DFT results

| Crystal | Space group | Case | Method | Remark | Result |
|---|---|---|---|---|---|
| ZrTiS2 | Pmma | - | PBEsol+DMFT | - | largest lasting moment of a d shell in the paramagnet 0.212 μB; largest instantaneous moment of a d shell 1.629 μB; mass enhancement of the quasiparticles 1.188 |
| BaSrMnZn2As2O2 | I4mm | +1% biaxial strain in the (001) plane | PBEsol+DMFT | - | largest lasting moment of a d shell in the paramagnet 4.670 μB; largest instantaneous moment of a d shell 4.702 μB |
| Sr3Cr2C8 | R-3m | - | PBEsol+DMFT | - | largest lasting moment of a d shell in the paramagnet 0.473 μB; largest instantaneous moment of a d shell 1.893 μB; mass enhancement of the quasiparticles 1.289 |
| IrTiY2Si2 | P-4m2 | on the lattice of Y2TiCoSi2 | PBEsol+DMFT | - | largest lasting moment of a d shell in the paramagnet 0.172 μB; largest instantaneous moment of a d shell 1.588 μB; mass enhancement of the quasiparticles 1.046 |
| ZrCr4Se8 | P-3m1 | +0.75% biaxial strain in the (0001) plane | PBEsol+DMFT | - | largest lasting moment of a d shell in the paramagnet 3.061 μB; largest instantaneous moment of a d shell 3.320 μB |
| Al4CoLu | Cmcm | - | PBEsol+DMFT | - | largest lasting moment of a d shell in the paramagnet 0.044 μB; largest instantaneous moment of a d shell 1.301 μB; mass enhancement of the quasiparticles 1.109 |
| Hf2FeIr3 | Cmmm | +1.5% uniaxial strain along [001] | PBEsol+DMFT | - | largest lasting moment of a d shell in the paramagnet 1.735 μB; largest instantaneous moment of a d shell 2.278 μB |
| SrNiCuSi | R3m | - | PBEsol+DMFT | - | largest lasting moment of a d shell in the paramagnet 0.050 μB; largest instantaneous moment of a d shell 0.919 μB; mass enhancement of the quasiparticles 1.111 |
| Mg2VO3 | Immm | +2% uniaxial strain along [010], other dimensions held | PBEsol+DMFT | - | largest lasting moment of a d shell in the paramagnet 2.911 μB; largest instantaneous moment of a d shell 2.985 μB |
| Ni7Rh | Fm-3m | -2.4% biaxial strain in the (001) plane | PBEsol+DMFT | - | largest lasting moment of a d shell in the paramagnet 0.397 μB; largest instantaneous moment of a d shell 1.225 μB; mass enhancement of the quasiparticles 2.050 |
| MnGa4CuSe8 | R3m | - | PBEsol+DMFT | - | largest lasting moment of a d shell in the paramagnet 3.784 μB; largest instantaneous moment of a d shell 3.926 μB |
| In4NiPd | P4/mmm | - | PBEsol+DMFT | - | largest lasting moment of a d shell in the paramagnet 0.040 μB; largest instantaneous moment of a d shell 0.948 μB; mass enhancement of the quasiparticles 1.088 |
| CdI2-type titanium(IV) telluride | - | -3% biaxial strain in the (11-20) plane | PBEsol+DMFT | - | largest lasting moment of a d shell in the paramagnet 0.101 μB; largest instantaneous moment of a d shell 1.557 μB; mass enhancement of the quasiparticles 1.151 |
| Ta3Ru | Pm-3n | - | PBEsol+DMFT | - | largest lasting moment of a d shell in the paramagnet 0.000 μB; largest instantaneous moment of a d shell 1.548 μB; mass enhancement of the quasiparticles 1.029 |
| Al6Fe5 | Immm | - | PBEsol+DMFT | - | largest lasting moment of a d shell in the paramagnet 1.630 μB; largest instantaneous moment of a d shell 2.133 μB |
| Co4TiZrSc2 | P4/mmm | +1.2% biaxial strain in the (100) plane | PBEsol+DMFT | - | largest lasting moment of a d shell in the paramagnet 0.420 μB; largest instantaneous moment of a d shell 1.625 μB; mass enhancement of the quasiparticles 1.698 |
| Cu3Ag2Ru | P3m1 | - | PBEsol+DMFT | - | largest lasting moment of a d shell in the paramagnet 0.431 μB; largest instantaneous moment of a d shell 1.581 μB; mass enhancement of the quasiparticles 1.321 |
| MnCoBi3 | Cmmm | on the lattice of MnRhBi3 | PBEsol+DMFT | - | largest lasting moment of a d shell in the paramagnet 3.922 μB; largest instantaneous moment of a d shell 3.999 μB |
| RuCs2I6 | Fm-3m | - | PBEsol+DMFT | - | largest lasting moment of a d shell in the paramagnet 1.833 μB; largest instantaneous moment of a d shell 2.195 μB |
| Ti3VAl2N2 | P-3m1 | - | PBEsol+DMFT | - | largest lasting moment of a d shell in the paramagnet 0.190 μB; largest instantaneous moment of a d shell 1.856 μB; mass enhancement of the quasiparticles 1.201 |
| InPt6Mn | P4/mmm | +3.6% shear strain between [110] and [001] | PBEsol+DMFT | - | largest lasting moment of a d shell in the paramagnet 3.942 μB; largest instantaneous moment of a d shell 4.047 μB |
| PtCr | Pmma | on the lattice of VPt | PBEsol+DMFT | - | largest lasting moment of a d shell in the paramagnet 1.765 μB; largest instantaneous moment of a d shell 2.738 μB; mass enhancement of the quasiparticles 2.866 |
| ZnMn6GeN2 | P4/mmm | - | PBEsol+DMFT | - | largest lasting moment of a d shell in the paramagnet 1.937 μB; largest instantaneous moment of a d shell 2.624 μB |
| CoPd2Re | I4/mmm | - | PBEsol+DMFT | - | largest lasting moment of a d shell in the paramagnet 0.330 μB; largest instantaneous moment of a d shell 1.525 μB; mass enhancement of the quasiparticles 1.310 |
| CoNi7 | Fm-3m | -0.5% biaxial strain in the (001) plane | PBEsol+DMFT | - | largest lasting moment of a d shell in the paramagnet 1.351 μB; largest instantaneous moment of a d shell 1.781 μB; mass enhancement of the quasiparticles 2.472 |
| NiTa7 | I4/mmm | - | PBEsol+DMFT | - | largest lasting moment of a d shell in the paramagnet 0.056 μB; largest instantaneous moment of a d shell 1.084 μB; mass enhancement of the quasiparticles 1.026 |
| Co4MnTe6 | R-3 | -1% biaxial strain in the (0001) plane | PBEsol+DMFT | not the ground state | largest lasting moment of a d shell in the paramagnet 2.992 μB; largest instantaneous moment of a d shell 3.242 μB |
| Cr2Sc2Ba3As2O5 | I4/mmm | -1% biaxial strain in the (100) plane | PBEsol+DMFT | - | largest lasting moment of a d shell in the paramagnet 3.791 μB; largest instantaneous moment of a d shell 3.997 μB |
| VFeAs2O8F2 | P-1 | - | PBEsol+DMFT | - | largest lasting moment of a d shell in the paramagnet 4.651 μB; largest instantaneous moment of a d shell 4.686 μB |
| Al2Cr5CN2 | R-3m | - | PBEsol+DMFT | not the ground state | largest lasting moment of a d shell in the paramagnet 2.621 μB; largest instantaneous moment of a d shell 2.947 μB |
| SnCo2Ti | P4/mmm | +0.5% biaxial strain in the (001) plane | PBEsol+DMFT | - | largest lasting moment of a d shell in the paramagnet 0.465 μB; largest instantaneous moment of a d shell 1.602 μB; mass enhancement of the quasiparticles 1.764 |
| RbCuCoTe2 | I-4m2 | - | PBEsol+DMFT | - | largest lasting moment of a d shell in the paramagnet 2.837 μB; largest instantaneous moment of a d shell 2.876 μB |